Calculated properties

| Crystal | Symmetry | System | Method | Remark | Result | experimental value |
|---|---|---|---|---|---|---|
| lunar caustic | R-3c | - | r2SCAN+D4 | - | mean high-frequency relative permittivity 3.476; polarization-averaged long-wavelength refractive index 1.865; birefringence Δn (n_e − n_o) -0.383 | AgNO3 (Pbca): refractive index = 1.729 (at 589 nm) |
| Föppl-structure dilithium peroxide | - | +1% (11-20) biaxial strain | DFT-LDA | - | mean high-frequency relative permittivity 3.172; polarization-averaged long-wavelength refractive index 1.781 | - |
| SrCaZr2N4 | P4mm | - | GGA-PBEsol | doubtful | mean high-frequency relative permittivity 7.151; polarization-averaged long-wavelength refractive index 2.674 | - |
| AgAlSnTe3S | P1 | - | r²SCAN | - | mean high-frequency relative permittivity 8.569; polarization-averaged long-wavelength refractive index 2.927 | - |
| CaGaAsO | P6_3mc | - | r²SCAN | doubtful: two programs disagree under PBEsol | mean high-frequency relative permittivity 6.901; polarization-averaged long-wavelength refractive index 2.627; birefringence Δn (n_e − n_o) -0.574 | - |
| Ba2NF | R-3m | at 4 GPa | GGA-PBEsol | doubtful | mean high-frequency relative permittivity 5.598; polarization-averaged long-wavelength refractive index 2.366 | - |
| Rb2AgCl7 | I4/mmm | - | GGA-PBEsol | doubtful | mean high-frequency relative permittivity 6.350; polarization-averaged long-wavelength refractive index 2.520 | - |
| GeSnO3 | R-3c | - | DFT-LDA | - | mean high-frequency relative permittivity 6.601; polarization-averaged long-wavelength refractive index 2.569; birefringence Δn (n_e − n_o) -0.086 | - |